compound  symmetry  system  functional  remark  result
lanthanum antimonide (La3Sb)  Pm-3m  Ga_{Sb} defect, site fraction 1/8  HSE06  -  DOS within ~0.4 eV of EF 0.981 states/eV per atom
CdZnO2  Cm  neutral Cd vacancy (site 2 of 4), 32-atom cell  r²SCAN  -  total spin magnetic moment of the cell 1.969 Bohr magnetons; largest local magnetic moment (spin contribution) 0.436 Bohr magnetons
intermetallic ZrPdIn5  P4/mmm  neutral In_{i} defect, calculated in a cell of 28 atoms  PBEsol  -  DOS within ~0.4 eV of EF 0.497 states/eV per atom
InAlAsSb  Pmn21  (1 1 0) surface, 15.0 Å thick film  LDA  doubtful: it includes the strain energy of another functional's geometry  surface energy σ 0.6 J m⁻²